Calculated properties

crystal & space group & system & theory & remark & result \\
\hline
HfZrO4 & Pc & Sr on Hf's site next to Y on Hf's site, polar orthorhombic phase, Hf and Zr in alternate (001) planes, charge 0, spin 1/2, about C1 symmetry, nucleus: Y with 8 O at 2.11 to 2.53 Å, part of the defect, 4.35 Å from the atom with the most spin & DD-PBE0 on HSE06 geometries & a lower, rearranged state exists; the isotropic part lacks core polarization & A_iso(⁸⁹Y) -0.42 MHz; A_dip(⁸⁹Y) (A∥ = A_iso + 2A_dip) -0.32 MHz \\
gas-phase oxidative addition RhCp(CO) + HF → RhHCpF(CO) & - & - & ωB97X-D3(BJ) & - & q_Hirshfeld(Rh) in the first reactant 0.22 e; reacting F-H bond distance in reactant 2 0.93 Å; MBO(F–H) for the reacting bond in the second reactant 0.97; Hirshfeld charge of the fluorine atom in the second reactant -0.22 e \\
the aqueous cleavage of the Si-N bond of SiF3-N(SiH3)2 (a cluster model of silicon nitride) by HF & - & 6 further explicit waters, etchant at 1 mol/L, associative path & ωB97M-V/SMD//B3LYP-D4 & this method missed its lab check & free energy ΔG of the fourth reaction intermediate referenced to infinitely separated reactants (adduct, 25 °C) -27.4 kJ mol⁻¹; free energy of TS5 (Si-N bond breaking) at 25 °C with respect to the separated reactants -14.4 kJ mol⁻¹; ΔGPC relative to isolated reactants (T = 25 °C) -34.1 kJ mol⁻¹ \\
SiO2 on Si0.75Ge0.25(110) strained to Si & - & Si dangling bond (backed by three Si, a centre of the Pb family) near the interface, 0.7 Å into the Si0.75Ge0.25 from interface 2, total charge 0, reaction: Si-H + H2O → Si-OH + H2 & HISS & one path at one site in one model; the bonds that change differ from those named; the reactants have a lower arrangement; not checked against measurements & initial-state energy EIS referenced to the isolated neutral passivated dangling bond and H2O(g) 0.61 eV \\
α-Al2O3(0001) (hydroxylated, bridging OH: 15.3 nm⁻²) & - & band of the bend of OH bonded to two Al (the highest in wavenumber of 3 such; one mode per cell) at the reacting site after the step O-H* + O-Hf(OH)3* → (O)2Hf(OH)2* + H2O (earlier: HfCl4 binds at O-H and loses Cl as HCl, then H2O replaces the grafted group's Cl with OH, releasing HCl (three times)), slab model with a cell area of 1.4 nm² & rev-vdW-DF2 & not checked against measurements; the product may have lower forms & infrared intensity per cell for polarization perpendicular to the surface 25 km/mol \\
bare Cu(100) slab & - & one impact of a neutral 25 eV Ar atom, incident perpendicular to a 0 K slab, targeted 0.1 Å from the uppermost Cu atom, undeflected path passing 0.10 Å from a top Cu atom and 1.69 Å from one 1.8 Å below the top, depths positive below and negative above the uppermost host atom & r2SCAN molecular dynamics & one trajectory, not a mean & projectile's kinetic energy 1.2 fs into the simulation 25.03 eV; projectile's kinetic energy 7.1 fs into the simulation 25.01 eV; projectile's kinetic energy 13 fs into the simulation 24.86 eV; projectile's kinetic energy 19 fs into the simulation 23.73 eV; projectile's kinetic energy 25.5 fs into the simulation 11.01 eV; projectile's kinetic energy 27 fs into the simulation 5.29 eV \\
gallium vacancy near the interface of HfO2 with the (110) surface of GaAs & - & 3.3 Å into the GaAs from interface 2, the lower (110) face of GaAs against HfO2, at a site bonded to 4 As, Fermi level at the VBM of GaAs, against α-Ga & DFT (r2SCAN) & one site in one model; a broken-symmetry spin state; not checked against measurements & formation energy (q = -1) 3.43 eV \\
h-BN & P63/mmc & O on N's site next to O on N's site, at the measured lattice, charge 0, C1 symmetry, atom: the defect's O with the shorter distance to its nearest B, with 2 B as neighbours & DFT (r2SCAN) & - & ωE (stiffest axis, all other atoms clamped) 889 cm^-1; Einstein-oscillator wavenumber ν̃_E for one atom vibrating along its second-stiffest axis in an otherwise rigid lattice 644 cm^-1; lowest principal Einstein frequency of the atom with the rest of the lattice held fixed 420 cm^-1 \\
gaseous Mn(OH)(Me-amd) & - & name: (N,N'-dimethylacetamidinato)(hydroxo)manganese & ωB97X-D3(BJ) & - & Mn–O distance 1.858 Å; shortest distance from the central manganese atom to a ligand nitrogen atom 2.097 Å; longest Mn–N distance from the central atom to a ligand 2.112 Å; θ(N–Mn–N) 64 deg; smallest N–Mn–O valence angle 142 deg; largest N–Mn–O bond angle 154 deg \\
a-SiO2 with F coverage of 4.1 nm⁻² & - & C atom (bonded to 3 H and N; one of 3 alike) of intact adsorbed NMe3, θ = 0.69 nm⁻² & r2SCAN+rVV10 & one small patch, and a learned potential made the glass; the surface is metastable, as it has a lower form & bonded C–H distance 1.09 Å; bonded C–N distance 1.48 Å; height relative to the topmost heavy atom of the surface before adsorption 2.0 Å \\
initially unpassivated ZrN(100) with hydrogen adsorbed to an areal density of 4.8 atoms/nm² & - & reaction 1/2 H2(g) → H(surface), in-plane supercell area: 0.84 nm2 & RPBE//r2SCAN+rVV10 & not checked against measurements; a rebuilt layer, which a real surface needn't reach & mean ΔE_rxn from zero up to this coverage 0.12 eV; incremental reaction energy, averaged from 2.4 per nm² up to this coverage 0.22 eV \\
adsorbed N2 on Ir(111) (cyclopentadienyl precoverage 1.9 nm⁻²) & - & periodic surface cell of 1.61 square nanometres & rev-vdW-DF2 & the layer has a lower arrangement that the search missed & d_min(N–Ir), adsorbate N to surface Ir 1.89 Å; adsorbate N–N bond length 1.13 Å \\
As2Se3 (arsenic triselenide) & C2/m & Bi_As, 4i Wyckoff site, 3 Se neighbours, mean distance 2.47 Å, most favourable growth conditions, Δμ_Bi = -0.79 eV and Δμ_As = 0 eV relative to the elemental phases & r2SCAN+rVV10 with HSE06 band edges & not checked against measurements & ΔEf(q = 0) with the Fermi energy at the VBM 0.12 eV; ΔEf(q = -2) with the Fermi energy at the VBM 2.26 eV; formation energy with the Fermi level at midgap 0.12 eV \\
interstitial indium near the interface between amorphous HfO2 and the underlying amorphous In3GaZn2O8 & - & 5.3 Å into the amorphous HfO2 from interface 1, bonded to 6 O at charge +3, bonded to 1 Hf + 4 O at charge +1 & hybrid DFT (HSE06) & one site in one model; the defect moves or rebonds away from this site & total spin magnetic moment (q = +1) 0.00 Bohr magnetons; minimum bond length at the In atom (In–O bond), charge state +1 2.136 Å; atomic charge of In in the intrinsic atomic orbital basis, charge state +1 0.43 e \\
surface reaction CH3CHCH2N(CH3)CH3_ads → CH3N(CH3)CH2CHCH2_ads + H_ads on NiSi(010) terminated by both Ni and Si atoms (axis convention b < a < c) & - & - & RPBE//rev-vdW-DF2 & - & energy barrier for the surface reaction from the adsorbed initial state 1.61 eV \\
wurtzite Zn0.67Mg0.33O doped with Si (4.17% of cation sites), charge-compensated by cation vacancies (4.17% of cation sites) & - & unstressed, one Zn28Mg16Si2O48 SQS, +P to −P along the lowest unconstrained path located, 48 f.u. switched & DFT (LDA) & not checked against measurements & transition-state energy for polarization switching, relative to the initial polar state 22.7 meV per formula unit \\
amorphous gallium-zinc oxide (5:1 Ga:Zn) & - & Ga atom (neighbours O at 1.85, 1.89, 1.91 and 1.93 Å; nearest metal Ga at 3.05 Å; 3.97 Å from the defect) at an O vacancy (charge +2; the missing O was bonded to 3 Ga; nearest metals Ga at 1.9 Å, Ga at 2.8 Å, Ga at 2.9 Å, Ga at 3.1 Å and Ga at 3.6 Å) & LAK ΔSCF on r2SCAN geometries & not checked against measurements; a learned potential made the glass; includes a lasting rearrangement of the glass; without the cell's charged background, about 0.2 eV higher per unit of positive charge & XPS chemical shift ΔEb of the Ga 2p level relative to its mean in the defect-free film 0.69 eV \\
CdTe (cadmium telluride) & F-43m & compression ∥ [111], all other σij = 0 & DFT-PBEsol & - & σ_true (compression positive) at compressive strain ε = 23% 7.99 GPa; σ_true (compression positive) at compressive strain ε = 24% 8.14 GPa \\
the transition state of the gas-phase oxidative addition MoI4 + Si2H6 → Mo(SiH3)2I4 & - & singlet path, step 1 of 2 & ωB97X-V & spin-contaminated & imaginary frequency magnitude 66 cm^-1; bond length d_Mo–H of the additional bond between the two reacting species 1.99 Å; Mayer bond order for the additional inter-reactant Mo-H bond 0.26; Hirshfeld partial charge summed over the first reactant's atoms -0.02 e; absolute net spin density on the first-reactant fragment 0.04 \\
non-crystalline In–Ga–Zn oxide with [In]:[Ga]:[Zn] = 1:3:6 & - & O atom (bonded to 1 Ga and 2 Zn; 3.30 Å from the defect) at an O vacancy (charge 0; the missing O was bonded to 1 Ga and 3 Zn; nearest metals Zn at 1.5 Å, Ga at 1.6 Å, Zn at 2.0 Å, Zn at 2.7 Å and Zn at 3.5 Å) & DFT (r2SCAN) & such values missed their lab check; a learned potential made the glass & ¹⁷O quadrupole coupling constant (C_Q) 4.19 MHz; asymmetry parameter of the nuclear quadrupole interaction 0.49 \\
RhAl & Pm-3m & Au migration by the vacancy mechanism, on Rh's site, paired with a vacancy of Rh, rich limits set by the pure elements or spontaneous vacancies, ignoring other compounds & DFT (r2SCAN) & this method missed its lab check; an upper bound; diffusion in real samples may be far faster & activation energy for diffusion including vacancy formation in the rhodium-rich limit 5.02 eV; activation energy for diffusion including vacancy formation in the aluminum-rich limit 3.24 eV \\
gas-phase dissociative ionization e⁻ + GaMe3(OMe2) → GaMe2(OMe2)⁺ + CH3 + 2 e⁻ & - & - & CCSD(T)//ωB97X-D3(BJ) & not checked against measurements & reaction threshold energy from thermochemistry at 0 K 8.22 eV \\
Co & P63/mmc & free-standing 1.84 nm thick (11-20) film, 15 atomic layers & RPBE on rescaled PBEsol geometries & this method missed its lab check on elements' work functions & workfunction ϕ 4.20 eV \\
ZnS (wurtzite), Cd content 50% of cation sites & - & fully relaxed, single Zn24Cd24S48 SQS & DFT (r2SCAN) & not checked against measurements & lattice parameter a 3.982 Å; c lattice parameter 6.502 Å \\
Ge on Ga's site with added H near the interface of Si3N4 on the polar faces of GaN & - & at a depth of 3.2 Å in GaN, measured from interface 1 between its Ga face (0001) and Si3N4 & HISS & one site in one model; a metastable level in HSE06; the passivant doesn't stay bonded at the defect; its depth differs with its charge; the same calculation in HSE06 missed its lab check & ε(+2/+1) − E_VBM, GaN 2.98 eV; ε(+1/0) − E_VBM, GaN 3.15 eV \\
amorphous In-Ga oxide (In:Ga = 2:1) & - & Ga atom (bonded to 5 O; 2.45 Å from the defect) at interstitial H (charge +1; as a hydroxyl; nearest metals In at 2.3 Å, Ga at 2.4 Å, Ga at 2.7 Å, In at 3.0 Å and In at 3.2 Å) & LAK on r2SCAN geometries & such values missed their lab check; a learned potential made the glass & gallium-71 quadrupolar coupling C_Q -17.8 MHz \\
gas-phase reaction Al(CH3)Cl2 + HCl → AlCl3 + CH4 & - & - & ωB97M-V//ωB97X-D3(BJ) & - & enthalpy change from reactants to products at 298 K -137.2 kJ mol⁻¹; ΔG_rxn (100 °C, 1 bar) -128.6 kJ mol⁻¹; ΔG_rxn (200 °C, 1 bar) -126.3 kJ mol⁻¹; ΔG_rxn (300 °C, 1 bar) -123.9 kJ mol⁻¹; ΔG_rxn (400 °C, 1 bar) -121.4 kJ mol⁻¹ \\
3C-gallium phosphide & - & Te_P-Si_Ga associate, charge 0, C3v symmetry, local vibrational mode: the highest of 3, 2-fold degenerate & DFT (r2SCAN) & - & harmonic frequency 462 cm^-1; harmonic vibrational frequency (64-site supercell, single k-point) 456 cm^-1; harmonic vibrational frequency with silicon-30 substituted for the defect's silicon-28 atom 455 cm^-1 \\
non-crystalline In–Ga–Zn oxide with [In]:[Ga]:[Zn] = 2:3:1 & - & O atom (neighbours Ga at 1.80 Å (which has 5 O), In at 2.03 Å (6 O), In at 2.11 Å (6 O); 3.92 Å from the defect) at an O vacancy (charge 0; the missing O was bonded to 1 In, 1 Ga and 2 Zn; nearest metals Ga at 1.3 Å, Zn at 1.8 Å, Zn at 1.9 Å, In at 2.4 Å and In at 3.3 Å) & DFT (r2SCAN) & such values missed their lab check; a learned potential made the glass; the sign means little, as η is near 1 & ¹⁷O quadrupole coupling constant (C_Q) 3.76 MHz; asymmetry parameter of the nuclear quadrupole interaction 0.82 \\
Ru (ruthenium) & P6_3/mmc & ordered alloy with Te substituting for 1 of 16 Ru atoms, charge-neutral Ru15Te cell with P-6m2 symmetry, under [0001] uniaxial tensile stress, remaining stresses zero & DFT (r2SCAN) & run without spin, though a magnetic state lies lower at the highest stress & [2-1-10] lateral strain at a longitudinal tensile strain of 1% -0.2 %; [2-1-10] lateral strain at a longitudinal tensile strain of 2.5% -0.6 %; [2-1-10] lateral strain at a longitudinal tensile strain of 5% -1.0 %; [2-1-10] lateral strain at a longitudinal tensile strain of 7.5% -1.5 %; [2-1-10] lateral strain at a longitudinal tensile strain of 8.8% -1.6 %; [2-1-10] lateral strain at a longitudinal tensile strain of 10% -1.8 % \\
zinc-blende indium phosphide & F-43m & H_i-V_In associate, charge -1, spin 1/2, about Cs symmetry, nucleus: In with 4 P at 2.53 to 2.59 Å, 6.41 Å from the atom with the most spin, mean of 2 alike & DD-PBE0 on HSE06 geometries & the isotropic part lacks core polarization & A_iso(¹¹⁵In) 31.2 MHz; axial hyperfine parameter b for indium-115 (with A∥ = a + 2b) 4.15 MHz \\
fluorine transfer from adsorbed Al(CH3CH(CH2)CH3)F to the Al/Ru-terminated RuAl(110) surface leaving adsorbed Al(CH3CH(CH2)CH3) & - & - & harmonic transition-state theory on rev-vdW-DF2 & this method missed its lab check on barriers & log10 of the forward rate coefficient in s⁻¹ at 200 °C 7.8; log10 of the forward rate coefficient in s⁻¹ at 300 °C 8.9; log10 of the forward rate coefficient in s⁻¹ at 400 °C 9.6; log10 kb (s⁻¹ per site, unit coverages) at 300 °C 13.0 \\